At the r2SCAN level, amorphous Ga57Ge23W20 oxide (remark: a learned potential made the glass) shows a DC dielectric constant of 10.7.
At the r2SCAN level, glassy Co55B31Cu7Zr7 (remark: a learned potential made the glass) shows a material density of 7.814 g cm⁻³, a mean coordination number ⟨r⟩ of 11.7, a mean bond distance of 2.400 Å and a formation energy E_f of -0.0856 eV per atom.
At the r2SCAN with HSE06's shift level, 44.7MgO–37.6SiO2–17.6Al2O3 glass (mol%) (remark: a learned potential made the glass) shows a calculated optical gap E_opt from Tauc extrapolation of 5.66 eV and a refractive index at 633 nm of 1.613.
According to r2SCAN with HSE06's shift, Sb40Se48Te12 glass (remark: a learned potential made the glass; this method failed a lab check: Tauc gap, between like materials) has a calculated optical gap E_opt from Tauc extrapolation of 1.15 eV.
At the r2SCAN with HSE06's shift level, amorphous Ge18S32Te32Se18 (remark: a learned potential made the glass; this method failed a lab check: Tauc gap, between like materials) shows a calculated optical gap E_opt from Tauc extrapolation of 1.06 eV.
According to r2SCAN+rVV10, Ge35Sb32Te33 glass (remark: a learned potential made the glass) has a material density of 5.733 g cm⁻³, an E of 31.8 GPa, a mean coordination number ⟨r⟩ of 3.12, a mean bond distance of 2.733 Å and a formation energy E_f of 0.0924 eV per atom.
According to r2SCAN, 42.4Al2O3–15.3La2O3–30.5SiO2–11.9Ta2O5 glass (mol%) (remark: a learned potential made the glass) has an energy of formation of -3.186 eV per atom.
According to r2SCAN with HSE06's shift, 61.8Bi2O3–20Ga2O3–18.2PbO glass (mol%) (remark: a learned potential made the glass) has a calculated optical gap E_opt from Tauc extrapolation of 3.05 eV and a refractive index at 633 nm of 2.308.
At the r2SCAN level, glassy Fe64P21Mo10Co5 (remark: a learned potential made the glass) shows a material density of 7.469 g cm⁻³, a mean coordination number ⟨r⟩ of 12.2, a mean bond distance of 2.586 Å and a formation energy E_f of -0.0964 eV per atom.
At the r2SCAN with HSE06's shift level, Ge50Sb9Sn9Te32 glass (remark: a learned potential made the glass) shows a refractive index at 1550 nm of 4.999.
At the r2SCAN level, 47.6ZnO–31.7GeO2–14.8WO3–5.8In2O3 glass (mol%) (remark: a learned potential made the glass) shows a DC dielectric constant of 12.0.
According to r2SCAN+rVV10, 45ZrO2–30TiO2–20PbO–5HfO2 glass (mol%) (remark: a learned potential made the glass) has a material density of 5.914 g cm⁻³, an E of 103 GPa, an average number of nearest neighbors per cation of 5.97, a mean bond distance of 2.155 Å and a formation energy E_f of -3.22 eV per atom.